crystal, system, functional, remark, result
polar o-phase (Pca21) HfO2 (111) film with 8 layers of metal ions and vacuum on both sides, "polar axis ∥ c, double-sided H2O adsorption at 4 per 45 Å² per face", r2SCAN+rVV10, not checked against measurements; some molecules are loosely bound and turn easily; sensitive to the arrangement of H, "E_vac at the face with positive polarisation charge referenced to E_vac at the face with negative polarisation charge -3.19 eV; ΔIP vs. bare film (bulk VBM reference, mean of both surfaces) -1.54 eV"
polar o-phase (Pca21) ZrO2 (011) film with 8 layers of metal ions and vacuum on both sides, "bulk P ∥ c, 1 × [substitutional N_O on the +P face, H⁺(ads) on the −P face] per 38 Å² cell", r2SCAN+rVV10, not checked against measurements; sensitive to the arrangement of H, E_vac at the face with positive polarisation charge referenced to E_vac at the face with negative polarisation charge 0.21 eV